DFT results

tetragonal Al2 As2 In1 N1 (#119), +3% biaxial strain in the (001) plane, other dimensions held; PBEsol; E_strained − E_unstrained: 21.58 meV per atom; average in-plane stress (σxx + σyy)/2 (tensile > 0): 5.758 GPa
Ni2PtAg3Bi6 (R-3); r2SCAN+SOC; DOS near EF (about ±0.4 eV): 0.380 states/eV per atom
Zr3STe5 (P3m1); LDA; DOS near EF (about ±0.2 eV): 0.325 states/eV per atom
omega-Nb (#191), +3% uniaxial strain along [1-100]; r2SCAN+rVV10; DOS near EF (about ±0.2 eV): 0.982 states/eV per atom; average band velocity magnitude at EF: 4.579 10⁵ m/s; E_strained − E_unstrained: 9.517 meV per atom; uniaxial stress σ (positive in tension): 5.255 GPa